Calculated properties

RPBE + harmonic transition-state theory on rescaled r²SCAN geometries and vibrations gives iodine interstitial migration in cubic platinum dialuminide (PtAl2) (space group Fm-3m, no. 225) (ground state I on a Pt site with the Pt atom pushed out, 1 bar each of HI and H2, dilute limit, no compound formation) (remark: not checked against measurements; the lowest interstitial has a host atom off its site, which may take a high barrier to reach; in the undisturbed crystal it would dissolve less, bind to vacancies much more strongly and perhaps move faster) a log10 permeability in atoms/(m·s) at 100 °C of -47.3, a log10 permeability in atoms/(m·s) at 400 °C of -18.2 and a log10 permeability in atoms/(m·s) at 800 °C of -4.7. r²SCAN+rVV10 + harmonic transition-state theory on rescaled r²SCAN geometries and vibrations gives bromine interstitial migration in tetragonal dititanium nitride (Ti2N) (space group P42/mnm, no. 136) (along the [001] axis of most rapid transport, exposed to HBr and H2 at 1 bar each, treated as a dilute solid solution with no compound precipitation) (remark: not checked against measurements; the small cell strains the saddle, raising its energy; one saddle of the network is mostly a move of host atoms, with an assumed prefactor; rough, as the barrier is comparable to kT) a log10 permeability in atoms/(m·s) at 100 °C of -41.8, a log10 permeability in atoms/(m·s) at 400 °C of -15.9 and a log10 permeability in atoms/(m·s) at 800 °C of -3.8. RPBE + harmonic transition-state theory on rescaled r²SCAN geometries and vibrations gives iodine interstitial migration in cubic aluminium (Al) (space group Fm-3m, no. 225) (ground state I on an Al site with the Al atom pushed out, 1 bar I2, dilute limit, no compound formation) (remark: not checked against measurements; the small cell strains the interstitial, raising its energy; the small cell strains the saddle, raising its energy; one saddle of the network is mostly a move of host atoms, with an assumed prefactor; a lower path may have been missed; reaching this path from the most stable site may cost more) a log10 permeability in atoms/(m·s) at 100 °C of -73.1, a log10 permeability in atoms/(m·s) at 400 °C of -32.8 and a log10 permeability in atoms/(m·s) at 800 °C of -14.1. PBEsol + harmonic transition-state theory on rescaled r²SCAN geometries and vibrations predicts that fluorine interstitial migration in cubic RuTi (space group Pm-3m, no. 221) (at 1 bar F2, assuming a dilute solution and no compound formation) (remark: not checked against measurements) has a log10 permeability in atoms/(m·s) at 100 °C of -3.1, a log10 permeability in atoms/(m·s) at 400 °C of 6.2 and a log10 permeability in atoms/(m·s) at 800 °C of 10.6. RPBE + harmonic transition-state theory on rescaled r²SCAN geometries and vibrations predicts that C migration by the interstitial mechanism in TiSi2 (space group Cmcm) (in the fastest direction, along [001], under 1 bar each of CH4 and H2, as if the solution stayed dilute and no compound formed) (remark: not checked against measurements) has a log10 permeability in atoms/(m·s) at 100 °C of -39.0, a log10 permeability in atoms/(m·s) at 400 °C of -9.2 and a log10 permeability in atoms/(m·s) at 800 °C of 4.8. RPBE + harmonic transition-state theory on rescaled r²SCAN geometries and vibrations gives argon interstitial migration in orthorhombic iridium monosilicide (IrSi) (space group Pnma, no. 62) (Ar replacing and ejecting Si, along [010], the fastest direction, Ar pressure 1 bar, assuming the solution stays dilute and no compound forms) (remark: not checked against measurements; the small cell strains the interstitial, raising its energy; the small cell strains the saddle, raising its energy; one saddle of the network is mostly a move of host atoms, with an assumed prefactor; a lower path may have been missed) a log10 permeability in atoms/(m·s) at 100 °C of -123.6, a log10 permeability in atoms/(m·s) at 400 °C of -62.0 and a log10 permeability in atoms/(m·s) at 800 °C of -33.4. r²SCAN + harmonic transition-state theory gives fluorine interstitial migration in tetragonal Ta4N5 (space group I4/m, no. 87) (kick-out path with F replacing lattice N, fastest axis [001], HF and H2 partial pressures of 1 bar each, dilute limit, compound formation neglected) (remark: not checked against measurements; one hop wasn't confirmed by a DFT saddle, so a barrier may be higher) a log10 permeability in atoms/(m·s) at 100 °C of -58.6, a log10 permeability in atoms/(m·s) at 400 °C of -24.5 and a log10 permeability in atoms/(m·s) at 800 °C of -8.6. r²SCAN + harmonic transition-state theory predicts that bromine interstitial migration in cubic tantalum monocarbide (TaC) (space group Fm-3m, no. 225) (ground state Br on a C site with the C atom pushed out, 1 bar Br2, dilute limit, no compound formation) (remark: not checked against measurements; the small cell strains the interstitial, raising its energy; the small cell strains the saddle, raising its energy; a lower path may have been missed) has a log10 permeability in atoms/(m·s) at 100 °C of -186.6, a log10 permeability in atoms/(m·s) at 400 °C of -95.8 and a log10 permeability in atoms/(m·s) at 800 °C of -53.7.